Task: estimate the r2SCAN+rVV10 result for V₂O₄(SO₄) in Pnma.
Answer: effective hole mass along the crystallographic c axis 3.6 mₑ, hole eff. mass (b direction) 5.1 mₑ and hole mass along the a-axis 9.5 mₑ

Q: What does r2SCAN give for CrTiVTe₄ in Cm?
A: The elastic stiffness C11 is 80.1 GPa, the elastic stiffness C12 is 34.0 GPa, the elastic stiffness C13 is 24.3 GPa, the elastic stiffness C22 is 90.8 GPa, the elastic stiffness C23 is 37.6 GPa and the elastic stiffness C33 is 101 GPa.

Q: What does r2SCAN give for CaMg₄S₅ in C2/m?
A: The linear pressure coefficient of Eg is -28.2 meV/GPa, the theoretical volumetric deformation potential of the energy gap is 2.10 eV and the bulk modulus under hydrostatic loading is 74.2 GPa.

Q: What does r2SCAN give for Ca3ZnAl3Si2 in P-62m?
A: The theoretical band-gap energy is 0.00 eV.